Computed values

According to r2SCAN, MnRuTa$_{2}$ (P4/mmm) has a calculated band gap of 0.00 eV.
According to HISS, a (100)-oriented CoNb$_{8}$ surface (I4/mmm) (thickness t = 14.4 Å) has a calculated band gap of 0.00 eV.
According to HSE06, Li$_{3}$PSe$_{4}$ (I$\bar{4}$2m) has a calculated band gap of 3.02 eV.
According to HSE06, a (010) film of Ag$_{2}$Cu$_{2}$O$_{6}$Te (thickness ≈ 9 Å, indices referred to the ordered cell, Co substituted for the outermost Cu) has a calculated band gap of 2.20 eV.